Simulation summary

## Ca4CTeI2(010) surface (space group C2/m), 6.2 Å film
PBEsol results
ionization potential: 2.3 eV